DFT results

Formula  Symmetry  Theory  Result
Ga4Al2O9  P-3c1  HSE06  HSE06 conduction-band complexity factor 1; minimum eigenvalue of the electron effective mass tensor at the HSE06 level 0.31 m_e; HSE06 conduction-band effective mass in the heavy-mass direction 0.33 m_e; min[E_CB2(k) − E_CB1(k)] for k near the CBM (HSE06) 1.17 eV; assured n-type complexity factor calculated with the HSE06 hybrid functional 1; assured conduction-band density of states effective mass at the HSE06 level 0.31 m_e
AgNbO3  Cmcm  HSE06  HSE06 conduction-band complexity factor 2.8; minimum eigenvalue of the electron effective mass tensor at the HSE06 level 0.32 m_e; HSE06 conduction-band effective mass in the heavy-mass direction 1.91 m_e; min[E_CB2(k) − E_CB1(k)] for k near the CBM (HSE06) 0.01 eV; assured n-type complexity factor calculated with the HSE06 hybrid functional 2.7; assured conduction-band density of states effective mass at the HSE06 level 0.86 m_e
Cu2CdSiO4  I-4  HSE06  HSE06 conduction-band complexity factor 1; minimum eigenvalue of the electron effective mass tensor at the HSE06 level 0.41 m_e; HSE06 conduction-band effective mass in the heavy-mass direction 0.53 m_e; assured n-type complexity factor calculated with the HSE06 hybrid functional 1; assured conduction-band density of states effective mass at the HSE06 level 0.44 m_e; smallest HSE06 direct gap between the first and second conduction bands near the band edge (up to 5 eV) 3.86 eV
mullite-type Bi2Ga4O9  -  HSE06  HSE06 conduction-band complexity factor 1.1; minimum eigenvalue of the electron effective mass tensor at the HSE06 level 0.51 m_e; HSE06 conduction-band effective mass in the heavy-mass direction 1.57 m_e; min[E_CB2(k) − E_CB1(k)] for k near the CBM (HSE06) 0.47 eV; assured n-type complexity factor calculated with the HSE06 hybrid functional 1.1; assured conduction-band density of states effective mass at the HSE06 level 0.79 m_e
Ba3In2O5F2  I4/mmm  HSE06  HSE06 conduction-band complexity factor 1.2; minimum eigenvalue of the electron effective mass tensor at the HSE06 level 0.27 m_e; HSE06 conduction-band effective mass in the heavy-mass direction 0.95 m_e; min[E_CB2(k) − E_CB1(k)] for k near the CBM (HSE06) 1.06 eV; assured n-type complexity factor calculated with the HSE06 hybrid functional 1.2; assured conduction-band density of states effective mass at the HSE06 level 0.40 m_e
InOF  Pmn2_1  HSE06  HSE06 conduction-band complexity factor 1; minimum eigenvalue of the electron effective mass tensor at the HSE06 level 0.28 m_e; HSE06 conduction-band effective mass in the heavy-mass direction 0.33 m_e; assured n-type complexity factor calculated with the HSE06 hybrid functional 1; assured conduction-band density of states effective mass at the HSE06 level 0.30 m_e
Th(NO3)2(OH)2·2H2O  C2/c  HSE06  HSE06 conduction-band complexity factor 0.9; minimum eigenvalue of the electron effective mass tensor at the HSE06 level 3.08 m_e; HSE06 conduction-band effective mass in the heavy-mass direction 5.74 m_e; min[E_CB2(k) − E_CB1(k)] for k near the CBM (HSE06) 0.17 eV; assured n-type complexity factor calculated with the HSE06 hybrid functional 0.9; assured conduction-band density of states effective mass at the HSE06 level 3.71 m_e
ordered Mg0.75Hg0.25O  Pmn2_1  HSE06  HSE06 conduction-band complexity factor 1; minimum eigenvalue of the electron effective mass tensor at the HSE06 level 0.33 m_e; HSE06 conduction-band effective mass in the heavy-mass direction 0.38 m_e; min[E_CB2(k) − E_CB1(k)] for k near the CBM (HSE06) 2.37 eV; assured n-type complexity factor calculated with the HSE06 hybrid functional 1; assured conduction-band density of states effective mass at the HSE06 level 0.34 m_e
CaSn(BO3)2  R-3  HSE06  HSE06 conduction-band complexity factor 1; minimum eigenvalue of the electron effective mass tensor at the HSE06 level 0.58 m_e; HSE06 conduction-band effective mass in the heavy-mass direction 1.24 m_e; min[E_CB2(k) − E_CB1(k)] for k near the CBM (HSE06) 2.7 eV; assured n-type complexity factor calculated with the HSE06 hybrid functional 1; assured conduction-band density of states effective mass at the HSE06 level 0.71 m_e
ordered Sn0.5Ge0.5O2  Cmmm  HSE06  HSE06 conduction-band complexity factor 1; minimum eigenvalue of the electron effective mass tensor at the HSE06 level 0.21 m_e; HSE06 conduction-band effective mass in the heavy-mass direction 0.29 m_e; assured n-type complexity factor calculated with the HSE06 hybrid functional 1; assured conduction-band density of states effective mass at the HSE06 level 0.24 m_e; smallest HSE06 direct gap between the first and second conduction bands near the band edge (up to 5 eV) 4.57 eV
Y6UO12  R-3  HSE06  HSE06 conduction-band complexity factor 0.1; min[E_CB2(k) − E_CB1(k)] for k near the CBM (HSE06) 0.69 eV; assured n-type complexity factor calculated with the HSE06 hybrid functional 0.1; assured conduction-band density of states effective mass at the HSE06 level 9.39 m_e; smallest HSE06 direct gap between the first and second conduction bands near the band edge (up to 5 eV) 0.69 eV
AcAlO3  Pm-3m  HSE06  HSE06 conduction-band complexity factor 2; minimum eigenvalue of the electron effective mass tensor at the HSE06 level 0.43 m_e; HSE06 conduction-band effective mass in the heavy-mass direction 0.43 m_e; min[E_CB2(k) − E_CB1(k)] for k near the CBM (HSE06) 0.00 eV; assured n-type complexity factor calculated with the HSE06 hybrid functional 2; assured conduction-band density of states effective mass at the HSE06 level 0.68 m_e